First-principles data

Crystal & Space group & System & Theory & Work function [eV] \\
\hline
orthorhombic Pu (plutonium) & Fddd & (1 1 0) facet, 10.3 Å thick film & HSE06 hybrid DFT & 3.2 \\
monoclinic hafnium titanium telluride (HfTiTe₄) & P2/m & isolated sheet, 2L & optB88-vdW & 5.1 \\